First-principles data

## AcPtSb [P213]
HSE06 results
theoretical band gap: 0.21 eV

## tetragonal iron(II) sulfate (FeSO$_4$) [I4$_1$/amd]
r2SCAN results
formation enthalpy: -1.38 eV/atom
observed: FeSO4 (phase not stated): formation enthalpy -928.4 kJ/mol (298 K)